PbSnF6 in R-3 by DFT-r2SCAN => electron effective mass m* 0.71 m_e
orthorhombic Y2Pa2Se7 in Imm2 by DFT-r2SCAN => ΔE_f -1.86 eV/atom
trigonal Pb2SnAs2S6 in P-3 by r²SCAN+rVV10 => conduction-band density-of-states effective mass 4.0 m_e, effective conduction band density of states (300 K) 2e+20 cm⁻³, energy separation to the next conduction band 0.00 eV, effective mass of holes 0.36 m_e, hole DOS effective mass 0.35 m_e, hole effective density of states (Nv) at room temperature 5.2e+18 cm⁻³
orthorhombic Ba2CuGeSi2 in Fmmm by DFT-r2SCAN => L* value 70, a* coordinate in CIELAB color space -2, b* (CIELAB color) 2, C* 3
orthorhombic NiPtCu in Imm2 by DFT-r2SCAN => 400–700 nm absorption cross section per volume of a sphere in water in the small-particle limit 16 μm²/μm³, 700–1350 nm absorption cross section per volume of a sphere in water in the small-particle limit 3.8 μm²/μm³
monoclinic CeTiO4 in P2/c by DFT-r2SCAN => ΔE_f -3.49 eV/atom
Ba2Au7In in P-4m2 by DFT-r2SCAN => R at λ = 450 nm 45 %, R at λ = 550 nm 55 %, R at λ = 633 nm 62 %, R at λ = 650 nm 64 %
Np2Rh3Ir3 in Pmmm by DFT-r2SCAN => electronic DOS at the Fermi energy 0.92 per eV per atom
orthorhombic NiSnSe in Pca21 by DFT-r2SCAN => ⟨V_Bader⟩(Ni) 13.3 Å^3, ⟨V_Bader⟩(Sn) 20.5 Å^3, ⟨V_Bader⟩(Se) 21.8 Å^3
CuInGa in P4/nmm by DFT-r2SCAN => R at λ = 450 nm 83 %, R at λ = 550 nm 79 %, R at λ = 633 nm 67 %, R at λ = 650 nm 64 %
orthorhombic Sc6Co2Si in Immm by DFT-r2SCAN => unscreened Drude plasma frequency ħω_p 1.60 eV, minimum unscreened ħω_p over polarizations 1.14 eV, lowest plasmon energy ħω_pl 14.31 eV, solar absorptance of an opaque sample 44 %, fraction of daylight transmitted by a 10-nm-thick film 22 %, spectral width of the indefinite-permittivity range 0.00 eV
orthorhombic SrIn2Se2S2 in Cccm by r²SCAN+rVV10 => ⟨V_Bader⟩(Sr) 19.6 Å^3, ⟨V_Bader⟩(In) 18.6 Å^3, ⟨V_Bader⟩(Se) 34.6 Å^3, ⟨V_Bader⟩(S) 31.0 Å^3
tetragonal CaFeIn5 in P4/mmm by DFT-r2SCAN => (ρλ)_max (worst transport axis) 26.5 ×10⁻¹⁶ Ω m²
trigonal CsRbAlF6 in P3m1 by DFT-r2SCAN => electronic DOS at the Fermi energy 1.15 per eV per atom
orthorhombic Y6RuIr5 in Immm by DFT-r2SCAN => ΔE_f -0.79 eV/atom
tetragonal Ac2Mn2O3Se2 in I4/mmm by DFT-r2SCAN => conduction-band density-of-states effective mass 1.2 m_e, effective conduction band density of states (300 K) 3.4e+19 cm⁻³, E(next same-spin CB) − E(lowest CB) 0.00 eV, effective mass of holes 2.6 m_e, hole DOS effective mass 6.5 m_e, hole effective density of states (Nv) at room temperature 4.2e+20 cm⁻³